{"compound": "CsClF6", "space_group": "R-3", "system": "-0.8% biaxial strain in the (0001) plane", "method": "DFT-r2SCAN", "volume [Å³/atom]": 17}
{"compound": "ordered K0.5Na0.5TlI2", "space_group": "P2/m", "method": "SevenNet-l3i5 (machine-learned potential)", "volume [Å³/atom]": 43}
{"compound": "TiGe3O8", "space_group": "P2/m", "method": "PET-MAD-S 1.6 (machine-learned potential)", "mean lattice thermal conductivity at 300 K [W/(m K)]": 21.32, "mean lattice thermal conductivity at 300 K with a single isotope of each element [W/(m K)]": 21.89}
{"compound": "In3AlP3As", "space_group": "Amm2", "system": "-2.4% biaxial strain in the (010) plane", "method": "DD-RSH-CAM", "theoretical smallest direct gap [eV]": 1.747}